{"compound": "WSi2", "space_group": "I4/mmm", "system": "1/2[1-11](110) slip, glide-plane interlayer distance 2.34 Å, stretched 3% perpendicular to the slip plane, enthalpy at that constant normal stress", "method": "r2SCAN meta-GGA", "remark": "not checked against measurements", "γ_usf with in-plane atomic positions held fixed and relaxation along the plane normal [mJ/m²]": 2031, "u_max/u_slip on the γ-line, with relaxation only perpendicular to the slip plane": 0.25, "τ_max (relaxed only along the normal) [GPa]": 27.18}
{"compound": "third intermediate in the aqueous cleavage of the Si-O bond of SiH-O at a corner of the cage Si4O6, whose other corners bear H (a cluster model of hydrogen silsesquioxane) by water (helped by H3PO4)", "system": "3 further explicit waters, etchant at 1 mol/L, associative path; at this point: adduct", "method": "ωB97M-V/SMD//B3LYP-D4", "Wiberg bond index of the Si–O bond to the leaving group": 0.62, "central Si atomic charge (IAO) [e]": 1.60, "q_IAO(leaving O) [e]": -0.99}
{"compound": "amorphous Ti42C17N41 with one Ti atom replaced by Mg", "system": "arithmetic mean over sites", "method": "RPBE on r2SCAN geometries", "remark": "not checked against measurements; a learned potential made the glass", "substitution energy with bulk Mg and bulk Ti as reference states [eV]": 1.95}
{"compound": "extra Cu atom in organosilicate glass (SiCOH) whose bridges are one-quarter CH2", "system": "charge state q = 0, arithmetic mean over cells", "method": "r2SCAN meta-GGA", "remark": "the glass is a bond-switching model", "Bader charge of Cu at the start of migration [e]": 0.64, "N↑ − N↓ in the initial state of migration [Bohr magnetons]": 1, "Cu nearest-neighbor distance before migration [Å]": 1.50, "glass strain energy at the initial minimum of the migration path [eV]": 4.73}
{"compound": "gaseous RuCp(allyl)⁺", "system": "doublet, cation of: (allyl)(cyclopentadienyl)ruthenium", "method": "ωB97X-D3(BJ)", "net atomic charge of ruthenium in the Hirshfeld scheme [e]": 0.54, "Hirshfeld partial charge on the cyclopentadienyl (Cp) ligand [e]": 0.32, "Hirshfeld charge of the allyl group [e]": 0.13, "unpaired spin population on ruthenium from Hirshfeld analysis": 0.80, "Hirshfeld spin population ρ_s(Cp)": 0.11, "Hirshfeld spin population on the allyl ligand": 0.10}
{"compound": "substitutional nitrogen impurity (N_O) in an amorphous oxide of In and Zn in the atomic ratio 1:5", "system": "oxygen position formerly bound to one zinc (1.94 Å) and two indium atoms (2.09, 2.25 Å)", "method": "HISS", "remark": "a learned potential made the glass; not checked against measurements, and a related check on crystals missed; a single hole may be bound too weakly; one site in one model; may include the glass's own relaxation", "effective Hubbard correlation energy U of the defect [eV]": -0.90}
{"compound": "substitutional nitrogen impurity (N_O) in an amorphous oxide of In and Ga in the atomic ratio 1:5", "system": "O site originally coordinated by two Ga (1.83, 1.85 Å) and one In (2.13 Å), Fermi level at the CBM, referenced to ½N2 and ½O2", "method": "r2SCAN meta-GGA", "remark": "a learned potential made the glass; not checked against measurements, and a related check on crystals missed; a single hole may be bound too weakly; one site in one model", "E_f (q = 0) [eV]": 4.55}
{"compound": "Si-Ge bond breaking by H2O in the water-solvated SiH(GeH3)2-GeH3 cluster model of SiGe", "system": "neat H₂O, associative path, 3 added explicit H₂O", "method": "ωB97M-V/SMD//B3LYP-D4", "remark": "this method missed its lab check; the change with temperature is unreliable; ωB97M-V's barriers for Ge and SiGe are far above those from measured etch rates", "Δ‡G at 80 °C (greatest increase from the reactants or any preceding local minimum) [kJ mol⁻¹]": 128.7, "log10 of the per-bond transition state theory rate in s⁻¹ at 80 °C in pure H2O": -6.2, "Δ‡G at 160 °C (greatest increase from the reactants or any preceding local minimum) [kJ mol⁻¹]": 142.7, "log10 of the per-bond transition state theory rate in s⁻¹ at 160 °C in pure H2O": -4.3}
{"compound": "polar orthorhombic (Pca21) ZrO2 with Gd on 3.12% of the cation sites, Ga on 3.12% of the cation sites and compensating vacancies on 1.56% of the O sites", "system": "stress-free, one quasi-random Zr30GdGaO63 cell, lowest unconstrained path found for polarization reversal in 32 formula units", "method": "DFT (PBEsol)", "remark": "not checked against measurements; its saddle is one of uniform reversal", "switching barrier E_b [meV per formula unit]": 21.1}
{"compound": "amorphous HfO2 with 6.7 OH per nm²", "system": "reaction [C4H10O3Si]H* + HfCp(NMe2)3 → [C4H10O3Si]Hf(C5H5)(NMe2)2* + HNMe2 (HfCp(NMe2)3 = (cyclopentadienyl)tris(dimethylamido)hafnium) at a full inhibitor layer of butyltrihydroxysilane (bound by Si(nBu)(OH)3 + OH* → SiC4H11O3* + H2O; 4.2 per nm²), 1.19 nm² cell, gas at 10 Pa", "method": "transition-state theory on r2SCAN+rVV10", "remark": "not checked against measurements; from a constrained structure, not a true saddle; one patch of a glass that a learned potential made; the reference layer relaxed to a lower form; the separated products may be too high; with estimated vibrations", "log10(net TOF / s⁻¹) at 150 °C, without competing reactions": -4.6, "log10(net TOF / s⁻¹) at 250 °C, without competing reactions": -5.1, "log10(net TOF / s⁻¹) at 350 °C, without competing reactions": -5.4}
{"compound": "non-crystalline TiO2 with 4.1 surface OH groups per square nanometer", "system": "reaction C5H13O3Si* + H2 → C5H14O3Si + H* at a full inhibitor layer of trimethoxy(propyl)silane (bound by Si(nPr)(OMe)3 + H* → SiC5H13O2* + CH4O; 2.0 per nm²), 1.46 nm² periodic slab model", "method": "ωB97M-V//r2SCAN+rVV10", "remark": "r2SCAN+rVV10 missed its lab check on layers' densities and losses; one patch of a glass that a learned potential made", "transition-state energy relative to the adsorbed state [eV]": 1.96, "E_TS relative to the separated reactants [eV]": 1.82, "energy change of reaction from isolated reactants to adsorbed products [eV]": 1.57, "E(separated products) − E(separated reactants) [eV]": 2.71, "desorption energy of the gaseous by-product [eV]": 1.14}
{"compound": "surface reaction Br2* → 2 Br* over the Al-terminated (110) plane of Al3Ti", "method": "harmonic transition-state theory on r2SCAN+rVV10//rev-vdW-DF2", "remark": "the same calculation in rev-vdW-DF2 missed its lab check on barriers; no saddle, as the path falls straight to the products; a reactant or product has no intact minimum", "lg(k_rev/s⁻¹) at 300 °C, site-normalised, unit coverages": -8.7}
{"compound": "AuGa", "space_group": "Pnma", "system": "r2SCAN structure, axes b < a < c", "method": "DFT (PBEsol)", "areal ballistic conductance for transport normal to the (111) plane [×10¹⁵ S/m²]": 0.573}
{"compound": "a-InGaZnO (In:Ga:Zn = 1:2:1)", "system": "O atom (neighbours Ga at 1.94 Å (which has 5 O), Ga at 1.97 Å (4 O), Zn at 2.09 Å (3 O), In at 2.20 Å (5 O); 2.48 Å from the defect) at an O vacancy (charge +1; the missing O was bonded to 1 Ga and 3 Zn; nearest metals Zn at 1.8 Å, Zn at 1.8 Å, Zn at 2.1 Å, Ga at 2.7 Å and In at 3.5 Å)", "method": "LAK on r2SCAN geometries", "remark": "a learned potential made the glass; it may ionize in a larger cell; this form is never the stable one in HSE06", "s-channel spin population in the atom's projector augmented-wave sphere [electrons]": 0.004, "p contribution to the atom's net spin in its projector augmented-wave (PAW) sphere [electrons]": 0.028}
{"compound": "β-ZrF4(-111) surface", "system": "reaction Zr(Me2amd)* + 3 F* → Zr vacancy + ZrF3(Me2amd)(g) (Me2amd = N,N'-dimethylacetamidinate) at a top Zr atom (originally bonded to 6 F), in-plane supercell area: 1.80 nm2", "method": "HSE06-D3(BJ)//r2SCAN+rVV10", "remark": "not checked against measurements", "etch product desorption energy [eV]": 2.91}
{"compound": "CuAl2", "space_group": "I4/mcm", "system": "free-standing (110) slab, 0.57 nm thick,, ordered fluorine adsorption at 4.9 atoms/nm² on the upper face of a slab of 5 atomic planes, each side ending in Al initially 1.35 Å from the Al plane beneath, conduction along [001] at 300 K", "method": "r2SCAN meta-GGA", "remark": "not checked against measurements", "Sharvin conductance per unit width with E_F shifted by -0.2 eV [G₀/nm]": 3.37, "Sharvin conductance per unit width with E_F shifted by -0.1 eV [G₀/nm]": 4.05, "Sharvin conductance per unit width with E_F shifted by +0.1 eV [G₀/nm]": 4.36, "Sharvin conductance per unit width with E_F shifted by +0.2 eV [G₀/nm]": 3.62}
{"compound": "amorphous InGaZnO4 of low density (5.53 g/cm³)", "system": "O atom (bonded to 2 Ga and 2 Zn at 1.82 to 2.09 Å), defect-free, quenched sample 3", "method": "r2SCAN with semicore states", "remark": "such values missed their lab check; a learned potential made the glass; the sign means little, as η is near 1", "C_Q(¹⁷O) [MHz]": -2.71}
{"compound": "conversion of the ring substituent C(CH2)(CH3) to C(CH2)2 in adsorbed cyclo[C(C(CH2)(CH3))CH(O)CHC(CH2)CHCH], with release of H* onto Ru(0001)", "method": "harmonic transition-state theory on r2SCAN+rVV10//rev-vdW-DF2", "remark": "the same calculation in rev-vdW-DF2 missed its lab check on barriers", "log10 of the forward rate constant in s⁻¹ at 200 °C": 13.0, "log10 of the forward rate constant in s⁻¹ at 300 °C": 13.0, "log10 of the forward rate constant in s⁻¹ at 400 °C": 13.0, "lg(k_rev/s⁻¹) at 300 °C, site-normalised, unit coverages": 6.3}
{"compound": "amorphous In-Zn-O with In:Zn = 5:1", "system": "O atom (of those within 4 Å) whose 1s level changes most at an O vacancy (charge +2)", "method": "LAK on r2SCAN geometries", "remark": "such values missed their lab check; a learned potential made the glass; some sites aren't minima in HSE06; some sites include a lasting rearrangement of the glass", "mean absolute nuclear quadrupole coupling constant C_Q of oxygen-17 across 8 sites [MHz]": 3.01, "min abs(C_Q) of ¹⁷O over 8 sites [MHz]": 1.34, "highest absolute value of C_Q(¹⁷O) across 8 sites [MHz]": 5.43, "variability (1 SD) in the magnitude of the ¹⁷O QCC (C_Q) across 8 sites [MHz]": 1.51}
{"compound": "Ti(NH3)Cl on the N/Ti-terminated (100) surface of TiN", "method": "r2SCAN+rVV10//rev-vdW-DF2", "remark": "the same calculation in rev-vdW-DF2 missed its lab check", "formation energy referenced to solid Ti and gas-phase HCl, NH3 and H2 [eV]": -2.10}
{"compound": "amorphous SiO2 network", "system": "one He atom, bottleneck geometry for a single cell: centre to nearest atom of the empty glass 2.29 Å, ring composition 7 Si and 7 O, shortest guest–glass separation He···O 2.38 Å", "method": "rev-vdW-DF2 on r2SCAN+rVV10 geometries", "remark": "not checked against measurements; a learned potential made the glass", "E_a for permeation (highest transition state on the easiest route through the glass vs. the free gas) [eV]": 0.22, "migration energy E_m (deepest site to the peak of the lowest-barrier path across the glass) [eV]": 0.27}
{"compound": "baddeleyite (ZrO2)", "system": "Rh-for-Zr substitution, lowest-energy structure taken separately for each charge", "method": "DD-r2SCAN", "remark": "the supercell may bias an open shell's anisotropy; not checked against measurements", "P_min (q = 0), lowest principal value of the elastic dipole tensor P_ij (P > 0 for expansion) [eV]": -12.2, "second-largest principal component of the elastic dipole tensor for charge state 0 (positive if the defect expands the lattice) [eV]": -1.8, "largest principal value of the elastic dipole tensor in charge state 0 (positive for lattice expansion) [eV]": 3.0}
{"compound": "La2TeI2", "space_group": "R-3m", "system": "r2SCAN structure", "method": "r2SCAN+SOC", "remark": "without dispersion, so weakly bound layers or chains may lie too far apart", "areal ballistic conductance for transport normal to the (0001) plane [×10¹⁵ S/m²]": 0.0128, "areal ballistic conductance for transport normal to the (10-10) plane [×10¹⁵ S/m²]": 0.260, "areal ballistic conductance for transport normal to the (11-20) plane [×10¹⁵ S/m²]": 0.258, "areal ballistic conductance for transport normal to the (10-11) plane [×10¹⁵ S/m²]": 0.258}
{"compound": "Mo", "space_group": "Im-3m", "system": "step edge parallel to [001] between (110) terraces, unreconstructed, monatomic height", "method": "DFT (PBEsol)", "remark": "the same calculation in r2SCAN+rVV10 missed its lab check", "step line energy normalised by that of a step running along [1-11]": 1.29, "isolated-ledge energy per unit length extrapolated from vicinal surfaces with 4.4–13.3 Å wide terraces [meV/Å]": 219.3}